DFT results

At the LAK ΔSCF on r²SCAN geometries level, an O atom (neighbours Zn at 1.94 Å (which has 4 O), Zn at 2.04 Å (4 O), In at 2.16 Å (5 O), In at 2.17 Å (6 O); 3.98 Å from the defect) at an O vacancy (charge 0; the missing O was bonded to 1 In, 1 Ga and 1 Zn; nearest metals Zn at 1.6 Å, Ga at 1.9 Å, In at 1.9 Å, Ga at 2.6 Å and Ga at 3.0 Å) in a-InGaZnO4 (remark: not checked against measurements; a learned potential made the glass) shows a core-electron binding energy shift ΔCEBE of O 1s from the O mean in the defect-free film of -0.82 eV.

At the HSE06 ΔSCF level, an O atom (bonded to 3 Al at 1.77 to 1.88 Å; 6.0 Å into the amorphous Al2O3 from the interface) in a stack of Al2O3 on (001) germanium (remark: atoms' shifts narrowly missed their lab check; one small model of the interface) shows an O 1s BE shift (reference: mean peak position inside the amorphous Al2O3 film) of 0.45 eV.

At the r²SCAN ΔSCF on r²SCAN+rVV10 geometries level, an O atom (in a molecule with no bond to the surface; bonded to C; accepting 2 H bonds from O) of intact adsorbed 2,2,6,6-tetramethyl-3,5-heptanedione (enol) on α-cristobalite SiO2(101) with 4.9 single silanols per nm² (coverage 0.61 per nm²) (remark: not checked against measurements) shows a core-level O 1s binding-energy shift (relative to O bonded to C in gaseous Hthd) of 0.81 eV, an initial-state part of the O 1s shift (relative to O bonded to C in gaseous Hthd) of 1.43 eV and a final-state (screening) part of the O 1s shift (relative to O bonded to C in gaseous Hthd) of -0.62 eV.